Calculated properties

Calculations on substitutional I on the Te site (ITe) in cinnabar-type HgTe (doped at 1 in 12, biaxially strained by +2.25% in the (0001) plane) with PET-OMat-S (machine-learned potential) yield an energy of substitution of -0.2 eV.
Calculations on the (010) surface of AuCuSn2 [Imm2] (10.5 Å film) with GGA-PBE yield a vacuum work function of 4.5 eV.
Calculations on a sheet of PbSnSe3 [R3m] (3 layers) with rev-vdW-DF2 yield a mean nearest-neighbour distance of 2.805 angstrom, a thickness t measured between outermost atomic centres of 26.68 angstrom and a mean layer spacing of 9.743 angstrom.
Calculations on a two-dimensional structure of GaAlO$_{3}$ [R3m, #160] (N = 3 layers) with rev-vdW-DF2 yield a mean nearest-neighbour distance of 1.842 angstrom, a thickness t measured between outermost atomic centres of 18.12 angstrom and a mean layer spacing of 6.856 angstrom.
With MACE-MPA-0 (machine-learned potential), we obtain for InGaScAlO$_{6}$ [R3, #146] a volume of 11 Å³ per atom.
Calculations on Pd$_{3}$PtGe$_{2}$Si$_{2}$ [Cm, #8] with r2SCAN meta-GGA (remark: doubtful: it includes the strain energy of another functional's geometry) yield a formation energy referenced to the Cm phases of Pd$_{2}$GeSi and Pt$_{2}$GeSi of -10.82 meV/atom.
With PET-OMat-S (machine-learned potential), we obtain for a neutral Sb monovacancy (VSb) in GdSb [Fm-3m, #225] (32-atom cell, Sb-rich growth conditions) a defect formation enthalpy ΔH$_{f}$ of 2.7 eV.
With SCAN, we obtain for InAl$_{2}$Sb$_{3}$(11-20) surface [P3m1, #156] (9.0-Å-thick slab) a calculated minimum direct band gap of 1.332 eV.
With GGA-PBEsol, we obtain for the (11-20) surface of ferroelectric LiNbO3 [R3c] (5.1 Å film) an ionization potential of 6.6 eV.
With GFN1-xTB (tight binding), we obtain for Pb$_{6}$Se$_{2}$STe$_{3}$ [Cm, #8] a volume of 27 Å³ per atom.
Calculations on a neutral Ge interstitial in chalcopyrite ZnGeAs2 [I-42d] (32-atom cell) with GGA-PBE yield a maximum host-atom displacement Δr$_{max}$ of 1.702 angstrom.
With MACE-MPA-0 (machine-learned potential), we obtain for substitutional O on the N site (ON) in Mg$_{2}$SnSiN$_{4}$ [I-4, #82] (1-in-16 replacement) an energy of substitution of -2.7 eV.
Calculations on AlGa$_{3}$P$_{3}$As [Amm2, #38] with PET-OMat-S (machine-learned potential) yield a formation energy referenced to the Amm2 phases of Ga$_{4}$P$_{3}$As and Al$_{4}$P$_{3}$As of -3.286 meV/atom.
Calculations on Hf$_{2}$CuAl$_{3}$(010) surface [Cm, #8] (8.6-Å-thick slab) with GGA-PBEsol yield a surface energy γ of 1.9 J/m^2.
With GGA-PBEsol, we obtain for a neutral As self-interstitial (As$_\text{i}$) in Ga$_{5}$Al$_{2}$As$_{7}$ [Cm, #8] (cell size N$_{atoms}$ = 42) a maximum host-atom displacement Δr$_{max}$ of 1.293 angstrom.
Calculations on substitutional Ge on the Al site (GeAl) in RuAl$_{2}$ [P4/mmm, #123] (1-in-16 replacement) with GGA-PBE (remark: doubtful: it includes the strain energy of another functional's geometry) yield an energy of substitution of 0.7 eV.
With DFT-LDA, we obtain for the (110) surface of zinc-blende SiGe [F-43m] (5.9 Å film, hydrogen-capped) an ionization potential of 4.7 eV.
Calculations on PtSb$_{2}$(10-10) surface [P-3m1, #164] (6.9-Å-thick slab) with optB88-vdW yield a calculated E$_{g}$ of 0.0 eV. When bulk PtSb2 (Pa-3) is measured, the band gap is 0.1 eV (indirect, approximate, optical absorption).
Calculations on K4HgP2 [R-3m] with GGA-PBEsol yield a calculated E$_{g}$ of 1.0 eV.
Calculations on Ta$_{3}$Mo$_{3}$N$_{4}$(110) surface [P4mm, #99] (4.3-Å-thick slab) with r2SCAN meta-GGA (remark: doubtful: it includes the strain energy of another functional's geometry) yield a surface energy γ of 2.3 J/m^2.
Calculations on RuIrGeSi(110) surface [P4mm, #99] (4.1-Å-thick slab) with SevenNet-0 (machine-learned potential) yield a surface energy γ of 1.2 J/m^2.
Calculations on a (10-10) film of NiCu2Al3 (about 7 Å thick ({211} on the underlying cubic axes), with Sn for the outermost Al) with GGA-PBE yield a vacuum work function of 4.3 eV.
Calculations on Ta$_{2}$Si(101) surface [I4/mcm, #140] (5.8-Å-thick slab) with PET-OMAD-S (machine-learned potential) yield a surface energy γ of 2.7 J/m^2.
Calculations on a neutral Te monovacancy (VTe) (next to 3 Sb) in a sheet of SnScSbTe$_{4}$ (cell size N$_{atoms}$ = 28) with GGA-PBE (remark: doubtful) yield a vacuum work function of 4.1 eV.
With r2SCAN meta-GGA, we obtain for the (11-20) surface of Pb2SSe [R-3m] (10.6 Å film) (remark: doubtful: it includes the strain energy of another functional's geometry) a surface energy γ of 0.5 J/m^2.
Calculations on Cd$_{2}$SeTe(11-20) surface [P3m1, #156] (9.1-Å-thick slab) with HSE06 hybrid DFT yield a calculated minimum direct band gap of 2.233 eV.
Calculations on substitutional I on the Se site (ISe) (site 4 of 4) in TaSSe [P3m1, #156] (1-in-12 replacement) with DFT-LDA (remark: doubtful: it includes the strain energy of another functional's geometry) yield an energy of substitution of -0.4 eV.
With GGA-PBE, we obtain for the (110) surface of MgPb [P4/mmm] (15.7 Å film) a mean nearest-neighbour distance of 3.204 angstrom, a film thickness (nucleus to nucleus) of 12.94 angstrom and a closest atom–atom distance of 3.185 angstrom.
With GGA-PBEsol, we obtain for a neutral Ni-on-In antisite defect (NiIn) in La$_{2}$Ni$_{2}$In [P4/mbm, #127] (cell size N$_{atoms}$ = 30) an average nearest-neighbor outward relaxation at the defect site of -0.065 angstrom and a maximum host-atom displacement Δr$_{max}$ of 0.180 angstrom.
With GGA-PBE, we obtain for L12 Ag$_{3}$In(111) surface (4.9-Å-thick slab) a mean nearest-neighbour distance of 2.991 angstrom, a film thickness (nucleus to nucleus) of 2.854 angstrom and a closest atom–atom distance of 2.987 angstrom.
With rev-vdW-DF2, we obtain for zincblende SnGe(110) surface (11.0 Å slab, dangling bonds saturated with H) a CBM depth below vacuum of 4.4 eV.
Calculations on a two-dimensional structure of 1T-HfSe$_{2}$ [P-3m1, #164] (N = 4 layers) with MS2 yield a CBM depth below vacuum of 5.2 eV.